With r2SCAN+SOC, we obtain for the Nb_V defect in V2Ti2GeSi in P4mm (on 1 of 8 sublattice sites) a density of states within about 0.4 eV of the Fermi level of 0.552 states/eV per atom.
With r²SCAN, we obtain for a neutral Zr-on-Pt antisite (5-fold site) in ZrPt2Si2 in P4/nmm (40-atom cell) a density of states within about 0.4 eV of the Fermi level of 0.413 states/eV per atom.
With r²SCAN, we obtain for the W_Pd defect in PdSe2 (palladium diselenide) in Pa-3 (on 1 of 8 sublattice sites) a density of states within about 0.4 eV of the Fermi level of 0.559 states/eV per atom.
Calculations on BiSc2S in R-3m with r²SCAN yield a density of states within about 0.4 eV of the Fermi level of 0.492 states/eV per atom.
Calculations on Ga2CuBa in Cmcm with PBEsol+U+SOC yield a density of states within about 0.4 eV of the Fermi level of 0.452 states/eV per atom.
Calculations on the As_In^{0} defect in InSr2As2 in Cc (30-atom simulation cell) with r2SCAN+SOC yield a density of states within about 0.4 eV of the Fermi level of 0.146 states/eV per atom.
Calculations on the H_i^{0} defect in MoNb2ZrS8 in Imm2 (24-atom simulation cell) with r2SCAN+D3(BJ) (remark: doubtful: the cells may be in different spin or electronic states, so their differences needn't come from the stated change) yield a density of states within about 0.4 eV of the Fermi level of 0.397 states/eV per atom, a spin polarisation near the Fermi level of -6.28 %, a net spin moment of the cell of 1.938 μB and a largest spin moment on one atom of 0.446 μB.
With GGA-PBEsol, we obtain for the Bi_Cu defect (site 1 of 2) in Cu3V2O8 (copper(II) orthovanadate) in P21/c (on 1 of 6 sublattice sites) (remark: not the ground state) a density of states within about 0.4 eV of the Fermi level of 0.256 states/eV per atom, a spin polarisation near the Fermi level of -53.11 %, a net spin moment of the cell of 3.998 μB and a largest spin moment on one atom of 0.531 μB.
With HISS, we obtain for a neutral O interstitial in Mg2YAg in Cmcm (32-atom cell) a density of states within about 0.4 eV of the Fermi level of 0.456 states/eV per atom.
Calculations on a neutral Cu vacancy (site 1 of 2) in Pt3Cu4 in R3 (28-atom cell) with GGA-PBEsol yield a density of states within about 0.4 eV of the Fermi level of 0.770 states/eV per atom.
With AM05, we obtain for the Se_B defect in hexagonal tantalum diboride (on 1 of 16 sublattice sites) a density of states within about 0.4 eV of the Fermi level of 0.360 states/eV per atom.
Calculations on Bi2SnIn9 in P4/mmm with HSE yield a density of states within about 0.4 eV of the Fermi level of 0.459 states/eV per atom.
Calculations on Al7Ag2La2Sr in C2/m with OFR2 yield a density of states within about 0.4 eV of the Fermi level of 0.435 states/eV per atom.
With WC, we obtain for GaAlSr6O2 in Fm-3m a density of states within about 0.4 eV of the Fermi level of 0.701 states/eV per atom.
With HSE, we obtain for In substituting for Zn (site 1 of 2) in Mg8LaZn4 in I4/mmm (1 in 16) (remark: doubtful) a density of states within about 0.4 eV of the Fermi level of 0.258 states/eV per atom.
With DFT-LDA, we obtain for the Zn_i^{0} defect in GaZnBa in Pnma (24-atom simulation cell) a density of states within about 0.4 eV of the Fermi level of 0.556 states/eV per atom.
With DFT-LDA, we obtain for the Se_Br defect (next to 3 Mn) in FeMnBr4 in R-3m (on 1 of 16 sublattice sites) a density of states within about 0.4 eV of the Fermi level of 0.723 states/eV per atom, a spin polarisation near the Fermi level of -53.57 %, a net spin moment of the cell of 35.04 μB and a largest spin moment on one atom of 4.328 μB.
Calculations on a neutral Ca-on-Y antisite in CaYIr2Ga in C2 (35-atom cell) with GGA-PBEsol yield a density of states within about 0.4 eV of the Fermi level of 0.495 states/eV per atom.
Calculations on the Pb_Zr defect in 1T-zirconium(IV) telluride (25% Pb-doped) with HSE yield a density of states within about 0.4 eV of the Fermi level of 0.448 states/eV per atom.
With HSE, we obtain for Heusler Co2MnSi a density of states within about 0.4 eV of the Fermi level of 0.269 states/eV per atom, a spin polarisation near the Fermi level of 30.19 % and a largest spin moment on one atom of 3.460 μB. Measurements on it find an ordered moment of 3.6 μB (L21, for Mn).
Calculations on InSc2Se in R-3m with GGA-PBEsol yield a density of states within about 0.4 eV of the Fermi level of 0.513 states/eV per atom.
With BEEF-vdW, we obtain for MnPt7Ge2Bi2 in I4/mmm a density of states within about 0.4 eV of the Fermi level of 0.531 states/eV per atom, a spin polarisation near the Fermi level of 8.00 % and a largest spin moment on one atom of 3.733 μB.
Calculations on the V_Ti^{0} defect (site 2 of 4) in Ti4HfSe5Te5 in P3m1 (45-atom simulation cell) with HSE06+D3(BJ) yield a density of states within about 0.4 eV of the Fermi level of 0.289 states/eV per atom.
Calculations on the Si_As defect (12-fold site) in Mg5Ca2As3N2 in I4/mmm (on 1 of 12 sublattice sites) with r²SCAN yield a density of states within about 0.4 eV of the Fermi level of 0.396 states/eV per atom.
With GGA-PBEsol, we obtain for the Co_Al defect in γ-titanium monoaluminide in P4/mmm (on 1 of 16 sublattice sites) a density of states within about 0.4 eV of the Fermi level of 0.904 states/eV per atom, a spin polarisation near the Fermi level of 0.53 %, a net spin moment of the cell of 0.629 μB and a largest spin moment on one atom of 0.489 μB.
With r2SCAN+rVV10, we obtain for Ir3Co5Ru4 in C2 a density of states within about 0.4 eV of the Fermi level of 1.187 states/eV per atom.
Calculations on Zn4Ag3PdSr2 in P-4m2 with AM05 yield a density of states within about 0.4 eV of the Fermi level of 0.474 states/eV per atom.
With OFR2, we obtain for the V_Nb^{0} defect in AlNb4B in P4/mcc (24-atom simulation cell) a density of states within about 0.4 eV of the Fermi level of 0.670 states/eV per atom.
Calculations on the V_S^{0} defect (3-fold site) in AuNi4S8 in F-43m (26-atom simulation cell) with HSE yield a density of states within about 0.4 eV of the Fermi level of 0.309 states/eV per atom.
With r²SCAN, we obtain for RuMo3Ge4 in R3 a density of states within about 0.4 eV of the Fermi level of 0.713 states/eV per atom and an energy of mixing from RuGe and MoGe in the P213 structure of 25.78 meV/atom.
With optB88-vdW, we obtain for NbTi3Ge5Si3 in P2 a density of states within about 0.4 eV of the Fermi level of 0.325 states/eV per atom.
Calculations on Mg substituting for Zn in Sr3ZnN in R-3m (1 in 7) with r2SCAN+rVV10 yield a density of states within about 0.4 eV of the Fermi level of 0.710 states/eV per atom.